DFT results

crystal  system  theory  remark  Ti 2p3/2 BE (vs. EF, one-point calibration to experiment) [eV]
bare TiN(100) surface  surface Ti atom (bonded to H and 5 N; 0.1 Å above the adsorbate-free surface's top heavy atom) beside reacted HF (split into F (on Ti) and H (on Ti)), adsorbate coverage of 0.86 per nm²  RPBE ΔSCF on r2SCAN+rVV10 geometries  its lab check passed, but had no case like this; its calibration, in a metal, may not carry over; other products may be lower  454.96